DFT results

Task: estimate the PBE+D3(BJ) result for neutral Al_i in trigonal Al4Se3S (P3m1) (32-atom cell, from the pure elements).
Answer: E_form 1.99 eV

Task: estimate the DFT-PBEsol result for neutral Ga_As in CuAu-I ordered InGaAs2 (32-atom cell, from the pure elements).
Answer: E_form 1.80 eV